originally adsorbate-free NiSi(010) (space group setting Pnma, shortest cell edge b) after an uptake of 7.1 O atoms/nm², 1.13 nm² surface cell by RPBE//r²SCAN+rVV10 (remark: a rebuilt layer, which a real surface needn't reach; the starting surface has a lower form) -> vacuum level relative to the Fermi level 5.24 eV, work function change relative to the unmodified surface 0.69 eV
Ti (space group P6$_3$/mmc), free-standing [0001] nanowire (d = 0.79 nm), 13 atoms in one repeat length by PBEsol on rescaled r²SCAN geometries (remark: this method missed its lab check on elements' work functions; partly reconstructed from the ideal cut) -> workfunction ϕ 3.46 eV
TiSi2 (space group Fddd), free-standing 1.24 nm thick (111) film, with a the shortest axis and c the longest, 20 atomic layers, both faces Si-terminated and cut 0.28 Å above the next Si layer, with 4.4 F atoms/nm² adsorbed in an ordered layer on the top face by RPBE on rescaled r²SCAN geometries (remark: this method missed its lab check on elements' work functions) -> mean work function φ (upper and lower surfaces) 5.03 eV
Ta2N (space group P-3m1), free-standing 0.79 nm diameter [0001] nanowire, 18 atoms per repeat, as Ta12N6 by PBEsol on rescaled r²SCAN geometries (remark: this method missed its lab check on elements' work functions) -> workfunction ϕ 3.84 eV
Al$_3$Hf (space group I4/mmm), substrate-free layer, 2.35 nm thick, parallel to the (112) plane, D0_22 structure, 10 atomic layers thick by PBEsol on rescaled r²SCAN geometries (remark: this method missed its lab check on elements' work functions) -> workfunction ϕ 4.08 eV
Ag(111) surface carrying 6.9 adsorbed bromine atoms per nm², with no termination before adsorption, 0.86 nm² surface cell by RPBE//r²SCAN+rVV10 (remark: a rebuilt layer, which a real surface needn't reach; r2SCAN+rVV10 missed its lab check on level shifts) -> vacuum level relative to the Fermi level 5.33 eV, work function change relative to the unmodified surface 1.07 eV
Cu (space group Fm$\bar{3}$m), substrate-free layer, 1.24 nm thick, parallel to the (111) plane, 6-atomic-layer slab, ordered Cl adsorption on the top side at a coverage of 9 × 10¹⁴ atoms/cm² by DFT-r2SCAN (remark: this method missed its lab check on elements' work functions) -> mean work function φ (upper and lower surfaces) 5.06 eV
Cu$_3$Al (space group Pmmn), substrate-free layer, 0.63 nm thick, parallel to the (100) plane, a shorter than b, 3 atomic layers by RPBE on rescaled r²SCAN geometries (remark: this method missed its lab check on elements' work functions) -> workfunction ϕ 4.55 eV
H-covered NbN(100) at a coverage of 20.6 H atoms/nm², starting from the clean surface, 0.78 nm² surface cell by rev-vdW-DF2//r²SCAN+rVV10 (remark: a rebuilt layer, which a real surface needn't reach) -> vacuum level relative to the Fermi level 2.63 eV, work function change relative to the unmodified surface -0.93 eV
an adlayer of CH3O on Al-terminated Ni2Al3(10-11), 1.21 nm² cell by rev-vdW-DF2 -> Φ at 5.8 adsorbates per nm² 2.98 eV, mean Bader partial charge summed over each adsorbate, at 5.8 adsorbates per square nanometer -0.92 e
rhodium (100) substrate carrying an adsorbed layer of atomic boron, surface cell area 1.16 nm² by rev-vdW-DF2 -> Φ at 0.9 adsorbates per nm² 5.45 eV, mean Bader partial charge summed over each adsorbate, at 0.9 adsorbates per square nanometer 0.17 e, Φ at 2.6 adsorbates per nm² 5.57 eV, mean Bader partial charge summed over each adsorbate, at 2.6 adsorbates per square nanometer 0.20 e, Φ at 5.2 adsorbates per nm² 5.71 eV, mean Bader partial charge summed over each adsorbate, at 5.2 adsorbates per square nanometer 0.24 e
Pt$_2$Al$_3$ (space group P$\bar{3}$m1), substrate-free layer, 0.63 nm thick, parallel to the (01$\bar{1}$2) plane, 9-layer slab by PBEsol on rescaled r²SCAN geometries (remark: this method missed its lab check on elements' work functions) -> workfunction ϕ 4.52 eV
TaAs (space group I4$_1$md), substrate-free layer, 4.1 nm thick, parallel to the (001) plane, 28 atomic layers thick, inequivalent surfaces, Ta termination on top by DFT-r2SCAN (remark: this method missed its lab check on elements' work functions; the relaxation wasn't fully converged; magnetic here, unlike the bulk, perhaps spuriously) -> mean work function φ (upper and lower surfaces) 4.65 eV
adlayer of N(CH$_3$)$_2$ on Al/Cu-terminated θ-CuAl$_2$(101), surface cell area 1.41 nm² by rev-vdW-DF2 -> Φ at 2.8 adsorbates per nm² 3.52 eV, mean Bader partial charge summed over each adsorbate, at 2.8 adsorbates per square nanometer -0.73 e, Φ at 3.6 adsorbates per nm² 3.47 eV, mean Bader partial charge summed over each adsorbate, at 3.6 adsorbates per square nanometer -0.74 e, Φ at 4.3 adsorbates per nm² 3.11 eV, mean Bader partial charge summed over each adsorbate, at 4.3 adsorbates per square nanometer -0.74 e
NbP (space group I4$_1$md), substrate-free layer, 0.66 nm thick, parallel to the (112) plane, asymmetric slab of 6 atomic layers, ordered H adlayer (3.4 atoms/nm²) on the Nb-terminated top surface by DFT-r2SCAN (remark: this method missed its lab check on elements' work functions) -> mean work function φ (upper and lower surfaces) 4.22 eV
Al$_3$Zr (space group I4/mmm), free-standing [110] nanowire (d = 0.56 nm), D0₂₃ structure, 8 atoms per repeat unit, composition Al$_6$Zr$_2$ by DFT-r2SCAN (remark: this method missed its lab check on elements' work functions; partly reconstructed from the ideal cut; magnetic here, unlike the bulk, perhaps spuriously) -> workfunction ϕ 3.57 eV